r2SCAN meta-GGA run on rhombohedral Rb₃H₆TeO₆Cl₃ (space group No. 167) finished: electron effective mass in the ab plane = 1.0 mₑ, me*[001] = 0.88 mₑ